Calculated properties

A (110) slab of ZrSiO$_4$ [I4$_1$/amd, no. 141] (9.4-Å-thick slab) was studied in PBE0@PBE, where its calculated E$_g$ equals 7.07 eV. Experimentally, bulk ZrSiO4 (body-centred tetragonal, I41/amd) has a band gap of 6.5 eV (approximate). Within WC, TiTaSi4 [F222] is found to have a calculated E$_g$ of 0.00 eV.